Simulation summary

[RPBE + dilute-defect thermodynamics] orthorhombic ZrSi2 (zirconium disilicide) (space group No. 63), Zr-rich by 0.2 at.% (remark: the same calculation in r2SCAN missed its lab check on diffusion in compounds; a lower path may exist): Ea = E_f + Em for diffusion along [010] mediated by Si antisite-vacancy pairs at 300 °C, effective value = 12.46 eV, Ea = E_f + Em for diffusion along [010] mediated by Zr antisite-vacancy pairs at 300 °C, effective value = 2.23 eV, effective activation energy for diffusion via Zr interstitials along the b axis at 300 °C (formation + migration) = 7.76 eV
[r²SCAN + dilute-defect thermodynamics] hexagonal Ti5Si3 (pentatitanium trisilicide) (space group No. 193), Si-rich by 0.2 at.% (remark: this method missed its lab check on diffusion in compounds; a lower path may exist; uses lower magnetic states in which it wasn't relaxed): effective activation energy for diffusion along c via the Si antisite-vacancy pair at 300 °C (formation + migration) = 4.43 eV